Computed values

Within HSE06 at r2SCAN's lattice, the In_Hf–N_O pair in monoclinic hafnia (P2₁/c) (defect charge +4, O site with CN = 3, C1 point symmetry) (remark: the structure may be metastable in r2SCAN) is found to have a mean separation of the defect's nitrogen atom from 2 neighbouring oxygen atoms of 1.247 Å.